Calculated properties

reaction [Ir(H2O)6]³⁺ + C3H2O4²⁻ ⇌ [Ir(C3H2O4)(H2O)4]⁺ + 2 H2O in aqueous solution, ligand, in any protonation state: malonate / PBE0-D3(BJ)/SMD//B3LYP-D4 with no outer waters (remark: the same calculation in ωB97M-V/SMD missed its lab check; the method's mean absolute error on like measurements is 10.0 log units) / log K for binding at 25 °C: 28.0
equilibrium [Fe(H2O)6]³⁺ + C6H6NO6³⁻ ⇌ [Fe(C6H6NO6)(H2O)2] + 4 H2O in aqueous solution, ligand, in any protonation state: nitrilotriacetate / ωB97M-V/C-PCM//B3LYP-D4 with no outer waters (remark: the same calculation in ωB97M-V/SMD missed its lab check) / log K for binding at 25 °C: 69.8
reaction [Mo(H2O)6]³⁺ + C2H6O7P2²⁻ ⇌ [Mo(C2H6O7P2)(H2O)4]⁺ + 2 H2O in aqueous solution, ligand, in any protonation state: 1-hydroxyethane-1,1-diphosphonate / ωB97M-V/C-PCM//B3LYP-D4 with no outer waters (remark: the same calculation in ωB97M-V/SMD missed its lab check) / log K for binding at 25 °C: 37.5
aqueous 1:1 reaction of [Mn(H2O)6]³⁺ with the HPO4²⁻ anion yielding [Mn(H2PO4)(OH)(H2O)4]⁺ plus H2O, ligand, in any protonation state: phosphate / PBE0-D3(BJ)/SMD//B3LYP-D4 with no outer waters (remark: the same calculation in ωB97M-V/SMD missed its lab check; the method's mean absolute error on like measurements is 10.0 log units) / log K for binding at 25 °C: 35.3
complexation reaction [Co(H2PO4)2(H2O)4] + H2PO4⁻ → [Co(H2PO4)3(H2O)3]⁻ + H2O in water, ligand, in any protonation state: phosphate / PBE0-D3(BJ)/SMD//B3LYP-D4 with 12 explicit outer waters (remark: the same calculation in ωB97M-V/SMD missed its lab check; the method's mean absolute error on like measurements is 3.3 log units) / log K for binding at 25 °C: -1.3
reaction [Pd(C2H3N3)(H2O)3]²⁺ + C2H3N3 ⇌ [Pd(C2H3N3)2(H2O)2]²⁺ + H2O in aqueous solution, ligand, in any protonation state: 1,2,4-triazole / DLPNO-CCSD(T)/CBS//B3LYP-D4 plus ωB97M-V/SMD solvation with no outer waters (remark: the same calculation in ωB97M-V/SMD missed its lab check; the method's mean absolute error on like measurements is 9.5 log units) / log K for binding at 25 °C: 9.3
conversion of aqueous [Co(H2O)6]²⁺ to [Co(C6H12NO4)(H2O)2]⁺ with uptake of one C6H12NO4⁻ and loss of 4 H2O, ligand, in any protonation state: bicinate / PBE0-D3(BJ)/SMD//B3LYP-D4 with 12 explicit outer waters (remark: the same calculation in ωB97M-V/SMD missed its lab check; the method's mean absolute error on like measurements is 3.3 log units) / log K for binding at 25 °C: 13.5
reaction [Cd(C2O4)(H2O)4] + C2O4²⁻ ⇌ [Cd(C2O4)2(H2O)2]²⁻ + 2 H2O in aqueous solution, ligand, in any protonation state: oxalate / PBE0-D3(BJ)/SMD//B3LYP-D4 with 12 explicit outer waters (remark: the same calculation in ωB97M-V/SMD missed its lab check; the method's mean absolute error on like measurements is 3.3 log units) / log K for binding at 25 °C: 1.4
[VO(H2O)5]²⁺ + HPO4²⁻ = [VO(HPO4)(H2O)4] + H2O (aqueous), ligand, in any protonation state: phosphate / ωB97M-V/C-PCM//B3LYP-D4 with no outer waters (remark: the same calculation in ωB97M-V/SMD missed its lab check) / log K for binding at 25 °C: 31.9
conversion of aqueous [Bi(NO3)(H2O)7]²⁺ to [Bi(NO3)2(H2O)4]⁺ with uptake of one NO3⁻ and loss of 3 H2O, ligand, in any protonation state: nitrate / PBE0-D3(BJ)/SMD//B3LYP-D4 with no outer waters (remark: the same calculation in ωB97M-V/SMD missed its lab check; the method's mean absolute error on like measurements is 10.0 log units) / log K for binding at 25 °C: 2.6
aqueous 1:1 reaction of [Ce(H2O)8]³⁺ with the C2O4²⁻ anion yielding [Ce(C2O4)(H2O)7]⁺ plus H2O, ligand, in any protonation state: oxalate / PBE0-D3(BJ)/SMD//B3LYP-D4 with no outer waters (remark: the same calculation in ωB97M-V/SMD missed its lab check; the method's mean absolute error on like measurements is 10.0 log units) / log K for binding at 25 °C: 13.0
the aqueous equilibrium [Fe(H2O)6]²⁺ + C10H12N2O8⁴⁻ ⇌ [Fe(C10H12N2O8)]²⁻ + 6 H2O, ligand, in any protonation state: ethylenediaminetetraacetate / LC-ωPBE-D3(BJ)/SMD//B3LYP-D4 with no outer waters (remark: the same calculation in ωB97M-V/SMD missed its lab check; the method's mean absolute error on like measurements is 10.4 log units) / log K for binding at 25 °C: 48.0